First-principles data

## Li3SbS3 (R-3), +1% (0001) biaxial strain
r2SCAN results
strain perpendicular to the (0001) plane: -0.439 %

## MgAg2GeSe4 (Ama2)
PBEsol results
remark: doubtful: it relaxed to a cell whose proportions differ from the given one's by over 8%
electronic DOS in a window of about ±0.4 eV centered on the Fermi energy: 0.385 states/eV per atom
energy relative to the ordered I-42m structure: 84.88 meV/atom

## SiO2 (I4_1/amd)
HSE06 results
theoretical band gap: 8.46 eV
observed: SiO2 (amorphous, fused silica): band gap = 9.0 eV (298 K)

## Al7Sb5As2 (R3m)
mTASK results
electron effective mass m*: 0.26 mₑ

## NaAuC2 (P4/mmm), -1% (001) biaxial strain
SCAN+rVV10 results
mean atomic volume: 17.1 Å³/atom

## HfMoSi3C5 (P3m1)
PET-MAD-S 1.6 (machine-learned potential) results
bulk modulus K: 203 GPa

## PbNiC2O6 (R-3m)
PBEsol results
formation enthalpy: -1.22 eV per atom

## VSn4Te10 (P-3m1), uniaxially strained by -3% along [11-20], zero transverse strain
HISS results
theoretical band gap: 0.00 eV